DFT results

Y3ScPt4 in P4/mmm | r²SCAN (remark: doubtful) | density of states within about 0.2 eV of the Fermi level: 0.462 states/eV per atom
Fe7Pd in Im-3m | GGA-PBEsol | density of states within about 0.2 eV of the Fermi level: 0.808 states/eV per atom | spin polarisation near the Fermi level: -25.39 % | largest spin moment on one atom: 2.695 μB
La2Pd2Sn in Immm | BEEF-vdW | density of states within about 0.2 eV of the Fermi level: 0.423 states/eV per atom
Sr3ZnGe3Si2 in P-62m | PBEsol+D3(BJ) | density of states within about 0.2 eV of the Fermi level: 0.375 states/eV per atom
ε-Ag3Sn in Pmmn | TM | density of states within about 0.2 eV of the Fermi level: 0.249 states/eV per atom
VNb3 in P4/mmm | BLYP | density of states within about 0.2 eV of the Fermi level: 1.822 states/eV per atom | mean Fermi velocity: 3.806 10⁵ m/s
MgAgCu2 in P4/mmm, on the lattice of MgRhCu2 | GGA-PBEsol | density of states within about 0.2 eV of the Fermi level: 0.293 states/eV per atom | mean Fermi velocity: 10.02 10⁵ m/s | Drude plasma energy (mean over directions): 8.724 eV | Drude plasma energy (in the basal plane): 8.771 eV | Drude plasma energy (along c): 8.631 eV | resistivity times mean free path, ρλ (mean over directions): 7.410 10⁻¹⁶ Ω m²
L12 HfPt3 in Pm-3m | r2SCAN+D3(BJ)-ATM+SOC | density of states within about 0.2 eV of the Fermi level: 0.051 states/eV per atom